First-principles data

formula  system  method  remark  result
fluorinated monoclinic HfO2(-111), with 18.3 F per nm², after adding 3.1 HF per nm²  one impact of a neutral 25 eV Ar atom, incident along the surface normal, aim point 0.1 Å from the topmost Hf, trajectory 0.82 Å from F (1.7 Å above the top) and 0.10 Å from a top Hf, T = 0 K, at peak force on the projectile  r²SCAN+rVV10 on r²SCAN geometries  not checked against measurements; one trajectory, not a mean  P.E. w.r.t. the resting slab and a non-interacting projectile 6.92 eV
HCOOH* → HCOO* + H* on Mo(321) precovered with 7.2 Cl/nm²  cell cross-section 1.11 nm^2  optB88-vdW//rev-vdW-DF2  not checked against measurements; the layer rearranges into a higher form than its reference, and a lower one may exist  ΔrE for separately adsorbed species -0.81 eV